r²SCAN run on PtAsP [P213], (210) surface, ending in P over half a plane of Pt, As, As and As and, on the other side, ending in As over half a plane of Pt and P finished: γ_avg = 1.68 J/m2, average tensile surface stress (τ_11 + τ_22)/2 = 0.9 N/m
r²SCAN run on As2La3N3Ni2 [I4/mmm], (101) surface plane, N termination above La and N and, on the other side, As termination above Ni finished: γ_avg = 1.24 J/m2, average tensile surface stress (τ_11 + τ_22)/2 = 0.0 N/m
r²SCAN run on aluminum germanide (Al8Ge) [I4/mmm], (100) surface plane, half a layer of Al2Ge termination above 3 Al finished: γ_avg = 0.92 J/m2, average tensile surface stress (τ_11 + τ_22)/2 = 0.9 N/m
r²SCAN run on B2 AuY [Pm-3m], (100) surface plane, Y termination above Au and, on the other side, Au termination above Y finished: γ_avg = 1.40 J/m2, average tensile surface stress (τ_11 + τ_22)/2 = 0.4 N/m
r²SCAN run on Co3Pt5 intermetallic [P4/mmm], (100) surface plane, CoPt3 termination above Co2Pt2 and, on the other side, Co2Pt2 termination above CoPt3 finished: γ_avg = 2.13 J/m2, average tensile surface stress (τ_11 + τ_22)/2 = 1.1 N/m
r²SCAN+rVV10 run on Ba4RhAuZn2 intermetallic [P-6m2], (0001) surface plane, Ba termination above RhZn and, on the other side, Ba termination above AuZn finished: γ_avg = 0.27 J/m2, cleavage energy E_cl = 34.1 meV Å⁻², average tensile surface stress (τ_11 + τ_22)/2 = -0.2 N/m
r²SCAN run on Al2Cu2S3Se [C2], (110) surface plane, Cu termination above S and, on the other side, S termination above Al finished: γ_avg = 0.61 J/m2, average tensile surface stress (τ_11 + τ_22)/2 = -0.4 N/m
r²SCAN run on NiAuBi2 intermetallic [P-3m1], (10-11) surface plane, Ni termination above Bi and, on the other side, Bi termination above Au finished: γ_avg = 0.73 J/m2, average tensile surface stress (τ_11 + τ_22)/2 = 0.4 N/m
r²SCAN run on B2Mn5Si [I4/mcm], (101) surface plane, Mn termination above Si and, on the other side, B termination above Mn finished: γ_avg = 2.44 J/m2, average tensile surface stress (τ_11 + τ_22)/2 = 0.9 N/m
r²SCAN run on cubic BaO3Sn, (100) surface plane, BaO termination above SnO2 and, on the other side, SnO2 termination above BaO finished: γ_avg = 1.21 J/m2, filled surface-state level above E_v = 0.31 eV, lowest empty surface level below the bottom of the conduction band = 0.70 eV, average tensile surface stress (τ_11 + τ_22)/2 = 2.2 N/m
r²SCAN+rVV10 run on zinc beryllium telluride (Zn3BeTe4) [P-43m], (210) surface plane, half a layer of Zn termination above Te, Zn (out of ZnBe) and Te and, on the other side, Be (out of ZnBe) termination above Te, half a layer of Zn and Te finished: γ_avg = 0.57 J/m2, lowest empty surface level below the bottom of the conduction band = 0.13 eV, average tensile surface stress (τ_11 + τ_22)/2 = 0.1 N/m
r²SCAN run on terbium magnesium germanide (Tb2MgGe2) [P4/mbm], (110) surface plane, 2 Mg termination above Tb and, on the other side, Tb termination above Ge finished: γ_avg = 1.47 J/m2, average tensile surface stress (τ_11 + τ_22)/2 = 0.9 N/m
r²SCAN run on LaRhSi2 [Cmcm], (010) surface, ending in half a plane of Si over La and, on the other side, ending in half a plane of Si over Si finished: γ_avg = 1.57 J/m2, average tensile surface stress (τ_11 + τ_22)/2 = 0.0 N/m
r²SCAN run on nickel gallium chromium selenide (NiGaCr4Se8) [F-43m], (100) surface plane, half a layer of Ni termination above Cr2Se4 finished: γ_avg = 0.51 J/m2, average tensile surface stress (τ_11 + τ_22)/2 = 0.6 N/m
r²SCAN run on vanadium chromium carbide (VCr2C2) [Cmcm], (001) surface plane, VC termination above Cr and, on the other side, Cr termination above C finished: γ_avg = 2.38 J/m2, average tensile surface stress (τ_11 + τ_22)/2 = 1.5 N/m
r²SCAN+rVV10 run on AgCdCuSe4Sn [I-4], (101) surface plane, half a layer of Cu termination above Se and Cd and, on the other side, half a layer of Cu termination above Se and Ag finished: γ_avg = 0.50 J/m2, average tensile surface stress (τ_11 + τ_22)/2 = 0.0 N/m
r²SCAN run on PdS2O7 [P21/c], (001) surface, ending in O (out of SO3) over SO2 (out of SO3) and O finished: γ_avg = 0.39 J/m2, filled surface-state level above E_v = 0.20 eV, lowest empty surface level below the bottom of the conduction band = 0.94 eV, average tensile surface stress (τ_11 + τ_22)/2 = 1.5 N/m
r²SCAN run on lanthanum palladium oxide (LaPd2O4) [I41/a], (001) surface plane, half a layer of O termination above La and, on the other side, half a layer of O termination above 2 Pd finished: γ_avg = 1.85 J/m2, average tensile surface stress (τ_11 + τ_22)/2 = -0.5 N/m
r²SCAN run on TaMn2 intermetallic [P63/mmc], (10-11) surface plane, 2 Mn termination above Mn and, on the other side, Ta termination above TaMn finished: γ_avg = 2.65 J/m2, average tensile surface stress (τ_11 + τ_22)/2 = 0.8 N/m
r²SCAN run on AgO24P6Ti4 [P-1], (111) surface plane, AgO (out of AgO2) termination above O and, on the other side, O (out of AgO2) termination above O finished: γ_avg = 0.65 J/m2, average tensile surface stress (τ_11 + τ_22)/2 = 0.2 N/m
r²SCAN run on CaNiPt intermetallic [Imma], (110) surface plane, NiPt termination above Ca and, on the other side, Ca termination above NiPt finished: γ_avg = 1.46 J/m2, average tensile surface stress (τ_11 + τ_22)/2 = 1.9 N/m
r²SCAN run on TaNi3Pt4 intermetallic [I4/mmm], (001) surface plane, Ni termination above Ni and, on the other side, 2 Pt termination above TaNi finished: γ_avg = 2.02 J/m2, average tensile surface stress (τ_11 + τ_22)/2 = 0.9 N/m
r²SCAN run on CaCu4In intermetallic [F-43m], (111) surface plane, 3 Cu termination above In and, on the other side, Ca termination above Cu finished: γ_avg = 1.13 J/m2, average tensile surface stress (τ_11 + τ_22)/2 = 1.0 N/m
r²SCAN+rVV10 run on S27Sb17 [P1], (-112) surface plane, S (out of 3 S) termination above 6 S and, on the other side, 2 S (out of 3 S) termination above S finished: γ_avg = 0.23 J/m2, average tensile surface stress (τ_11 + τ_22)/2 = 0.3 N/m